Task: estimate the RPBE at r2SCAN's lattice result for the complex formed by bismuth at a substitutional site and nitrogen at an interstitial site in silicon (charge +2, Cs symmetry, local vibrational mode: the highest of 3).
Answer: harmonic vibrational frequency (64-site supercell, single k-point) 877 cm-1

Q: What does rev-vdW-DF2 give for the band of the bend of OH bonded to Si (mixed with the Si-O stretch of OH bonded to Si; motion of the slab's own bonds; one mode per cell) at the reacting site before the step O-H* + SiMe3(OEt) → O-SiMe3* + EtOH on a-SiO<sub>2</sub> terminated by OH at an areal density of 4.1 nm⁻² (1.5 nm² surface cell) (remark: such values missed their lab check in r2SCAN+rVV10; one small patch, and a learned potential made the glass; less sure, as it couples to atoms that were held)?
A: The harmonic frequency is 850 cm-1.